Computed values

Within DFT-r2SCAN, AlGeTe3 [R-3] (temperature: 300, doping: 19) is found to have a conductivity mass with 10¹⁹ electrons per cm³ at 300 K of 0.33 mₑ, a complexity factor with 10¹⁹ electrons per cm³ at 300 K of 7.0, a peak power factor with electrons at 300 K for 10 fs of 16.3 μW/(cm K²), a peak power factor with electrons at 300 K for 10 fs along the best axis of 23.2 μW/(cm K²), a ratio of the best axis's peak power factor with electrons at 300 K to the worst axis's at that doping of 8.9 and a conductivity mass with 10¹⁹ holes per cm³ at 300 K of 0.44 mₑ.